- a single Al adatom at a B step (with a triangular microfacet) of Cu(111): DFT-PBEsol (remark: the same calculation in r2SCAN+rVV10 missed its lab check on barriers; the adatom is metastable, as it's lower once it enters or rearranges the surface) diffusion barrier for hops on the terrace above the step 0.044 eV, Ed for hopping along the lower side of the step edge 0.300 eV, descent saddle-point energy for the hop mechanism, relative to the upper-edge adsorption site 0.514 eV, ΔEES for the hopping mechanism, ETS(descent) − ETS(terrace) 0.449 eV, downhill exchange barrier at the step, from the upper edge 0.065 eV, additional step-edge barrier for exchange descent, taken as descent saddle energy minus terrace saddle energy 0.000 eV
- lone iridium adatom at a B step on Ir(111) whose edge has magnesium in every second site: RPBE (remark: the same calculation in r2SCAN+rVV10 missed its lab check on barriers; the adatom is metastable, as it's lower once it enters or rearranges the surface; the added element's arrangement is assumed) diffusion barrier for hops on the terrace above the step 0.438 eV, Ed for hopping along the lower side of the step edge 0.737 eV, descent saddle-point energy for the hop mechanism, relative to the upper-edge adsorption site 1.055 eV, ΔEES for the hopping mechanism, ETS(descent) − ETS(terrace) 0.266 eV, downhill exchange barrier at the step, from the upper edge 0.438 eV, additional step-edge barrier for exchange descent, taken as descent saddle energy minus terrace saddle energy -0.350 eV
- a single Rh adatom at an A step (with a square microfacet), with Mn in every second site of its edge, of Rh(111): r²SCAN+rVV10 (remark: this method missed its lab check on barriers; the adatom is metastable, as it's lower once it enters or rearranges the surface; the added element's arrangement is assumed) diffusion barrier for hops on the terrace above the step 0.217 eV, Ed for hopping along the lower side of the step edge 0.825 eV, descent saddle-point energy for the hop mechanism, relative to the upper-edge adsorption site 0.922 eV, ΔEES for the hopping mechanism, ETS(descent) − ETS(terrace) 0.746 eV, downhill exchange barrier at the step, from the upper edge 0.094 eV, additional step-edge barrier for exchange descent, taken as descent saddle energy minus terrace saddle energy -0.082 eV
- single iridium adatom at the B-type step edge, with its triangular microfacet, on ruthenium (0001): RPBE (remark: the same calculation in r2SCAN+rVV10 missed its lab check on barriers) diffusion barrier for hops on the terrace above the step 0.576 eV, Ed for hopping along the lower side of the step edge 0.729 eV, descent saddle-point energy for the hop mechanism, relative to the upper-edge adsorption site 0.375 eV, ΔEES for the hopping mechanism, ETS(descent) − ETS(terrace) 0.008 eV, downhill exchange barrier at the step, from the upper edge 0.554 eV, additional step-edge barrier for exchange descent, taken as descent saddle energy minus terrace saddle energy 0.187 eV
- single Mo adatom at a close-packed step on Mo(110) with W in every other edge site: r²SCAN+rVV10 (remark: this method missed its lab check on barriers; the slab's magnetism may be an artefact; the added element's arrangement is assumed) diffusion barrier for hops on the terrace above the step 0.675 eV, Ed for hopping along the lower side of the step edge 0.758 eV, descent saddle-point energy for the hop mechanism, relative to the upper-edge adsorption site 1.690 eV, ΔEES for the hopping mechanism, ETS(descent) − ETS(terrace) 1.341 eV, downhill exchange barrier at the step, from the upper edge 0.815 eV, additional step-edge barrier for exchange descent, taken as descent saddle energy minus terrace saddle energy 0.466 eV
- single Ru adatom at an A step (with a square microfacet) of fcc Co(111): RPBE (remark: the same calculation in r2SCAN+rVV10 missed its lab check on barriers) diffusion barrier for hops on the terrace above the step 0.072 eV, Ed for hopping along the lower side of the step edge 0.260 eV, descent saddle-point energy for the hop mechanism, relative to the upper-edge adsorption site 0.783 eV, ΔEES for the hopping mechanism, ETS(descent) − ETS(terrace) 0.841 eV, downhill exchange barrier at the step, from the upper edge 0.192 eV, additional step-edge barrier for exchange descent, taken as descent saddle energy minus terrace saddle energy 0.250 eV
- lone aluminum adatom at a B step on Al(111) whose edge has indium in every second site: r²SCAN+rVV10 (remark: this method missed its lab check on barriers; the adatom is metastable, as it's lower once it enters or rearranges the surface; the added element's arrangement is assumed) diffusion barrier for hops on the terrace above the step 0.083 eV, Ed for hopping along the lower side of the step edge 0.330 eV, descent saddle-point energy for the hop mechanism, relative to the upper-edge adsorption site 0.545 eV, ΔEES for the hopping mechanism, ETS(descent) − ETS(terrace) 0.461 eV, downhill exchange barrier at the step, from the upper edge 0.161 eV, additional step-edge barrier for exchange descent, taken as descent saddle energy minus terrace saddle energy 0.078 eV
- lone Mo adatom at a step of Ta(110) whose edge runs along a close-packed row: DFT-PBEsol (remark: the same calculation in r2SCAN+rVV10 missed its lab check on barriers) diffusion barrier for hops on the terrace above the step 0.569 eV, Ed for hopping along the lower side of the step edge 0.534 eV, descent saddle-point energy for the hop mechanism, relative to the upper-edge adsorption site 2.111 eV, ΔEES for the hopping mechanism, ETS(descent) − ETS(terrace) 1.355 eV, downhill exchange barrier at the step, from the upper edge 0.355 eV, additional step-edge barrier for exchange descent, taken as descent saddle energy minus terrace saddle energy -0.401 eV